Computed values

formula  case  method  remark  gallium-71 quadrupolar coupling C_Q [MHz]
InGaZnO4 (amorphous, quench rate = 270 K/ps)  Ga atom (bonded to 4 O; 3.71 Å from the defect) at an O vacancy holding one H (charge +1; as H on metal; the missing O was bonded to 2 In and 1 Zn; nearest metals Zn at 1.9 Å, In at 2.1 Å, In at 2.3 Å, Ga at 3.2 Å and Ga at 3.3 Å)  HSE06 on r2SCAN geometries  such values missed their lab check; a learned potential made the glass  19.6